Calculated properties

| compound | case | method | remark | result |
|---|---|---|---|---|
| β-Si₃N₄(0001) with NH₂ and NH coverages of 6.0 and 6.0 nm⁻² | band of the N-H stretch of weakly hydrogen-bonded NH bonded to two Si (2 modes per cell) at the reacting site before the step N-H* + SiHCl3 → N-SiHCl2* + HCl, computational cell 1.5 nm² in area | r2SCAN+rVV10 | - | ⟨d⟩ of the stretching bonds 1.021 Å; Cartesian harmonic force constant k coupling the two atoms along their bond 38.1 eV/Å²; H···N hydrogen-bond length 2.24 Å |
| gaseous HfCl3(NH3) | name: amminetrichlorohafnium | G0W0@ωB97X-D3(BJ)//ωB97X-D3(BJ) | not checked against measurements | negative of the energy of occupied level 1 relative to vacuum, counted from the highest, degenerate levels grouped 6.8 eV; negative of the energy of occupied level 2 relative to vacuum, counted from the highest, degenerate levels grouped 11.4 eV; negative of the energy of occupied level 3 relative to vacuum, counted from the highest, degenerate levels grouped 11.8 eV; negative of the energy of occupied level 4 relative to vacuum, counted from the highest, degenerate levels grouped 12.1 eV; negative of the energy of occupied level 5 relative to vacuum, counted from the highest, degenerate levels grouped 12.4 eV; negative of the energy of occupied level 6 relative to vacuum, counted from the highest, degenerate levels grouped 12.5 eV |
| slab model of the orthorhombic Pbcn Hf₀.₅Zr₀.₅O₂ (111) surface (free-standing, 5 cation layers) | hkl relative to a 4.9 Å × 5.7 Å × 5.2 Å cell, alternating Hf and Zr cation planes, each surface covered with 1 HF per 48 Å² cell | r2SCAN+rVV10 | not checked against measurements; it may have no barrier to the lower form; sensitive to the arrangement of H; only metastable | mean nearest-neighbor cation–anion distance in cation layer 1 from the face with higher E_vac 2.059 Å; mean nearest-neighbor cation–anion distance in cation layer 2 from the face with higher E_vac 2.090 Å; mean nearest-neighbor cation–anion distance in cation layer 3 from the face with higher E_vac 2.088 Å; mean nearest-neighbor cation–anion distance in cation layer 4 from the face with higher E_vac 2.089 Å; mean nearest-neighbor cation–anion distance in cation layer 5 from the face with higher E_vac 2.061 Å |
| alpha-aluminum oxide | Hᵢ-Zr_Al, charge -2, spin 1, about C3 symmetry, nucleus: Zr with 1 H at 1.78 Å and 6 O at 2.15 to 2.26 Å, part of the defect and with the most spin | PBEsol on HSE06 geometries | hardly checked against measurements for such a metal; not a gapped ground state in this method; much of the isotropic part may be the PAW potential's error; the isotropic part is numerically unsure by about 3 MHz; the orbital term is left out, and may be large; the isotropic part lacks core polarization | isotropic component of the ⁹¹Zr hyperfine tensor 87.3 MHz |